| Crystal | Symmetry | Case | Functional | Result |
|---|---|---|---|---|
| AuPd5 | C2/m | - | AM05 | calculated Eg 0.00 eV |
| In2Cu5Ti | P4/mmm | - | r2SCAN meta-GGA | average DOS within approximately ±0.4 eV of the Fermi level 0.410 states/eV per atom |
| PbCaGeO4 | Fdd2 | - | SevenNet-0 (machine-learned potential) | cell volume per atom 15.6 Å³/atom |
| Ag2MgBa3 | P4/mmm | (110) slab, 8.6 Å film | r²SCAN+SOC | work function 2.42 eV |
| TlRuF6 | R-3m | - | r2SCAN meta-GGA | cell volume per atom 16.1 Å³/atom |
| InAg2Y3 | P4/mmm | (101) slab, 3.4 Å film | DFT (PBEsol) | average DOS within approximately ±0.2 eV of the Fermi level 1.365 states/eV per atom |
| SnGeSe3 | P21/c | - | rVV10 | me* 0.56 m₀ |
| Ni5PdFe4 | Pmmm | - | DFT (PBEsol) | average DOS within approximately ±0.2 eV of the Fermi level 0.728 states/eV per atom; spin polarization near EF -48.15 %; isotropic shear modulus μ (Hill approximation) 93.75 GPa; VRH-averaged elastic modulus E 245.2 GPa; largest atomic spin magnetic moment 2.766 Bohr magnetons; νH 0.308 |
| Co3Ag2Cu2 | I4mm | (100) surface, 4.0 Å film | MACE-MPA-0 (machine-learned potential) | surface energy σ 1.51 J m-2 |
| Hf2Si | I4/mcm | Pt-for-Hf substitution (Pt(Hf)), 1 in 16 | HSE06 hybrid DFT | average DOS within approximately ±0.4 eV of the Fermi level 0.415 states/eV per atom |
| Fr2Sb3 | Fmmm | - | MN12-SX | calculated Eg 0.52 eV |
| Sn3In | P63/mmc | (0001) slab, 5.5 Å film | optPBE-vdW | work function 4.35 eV |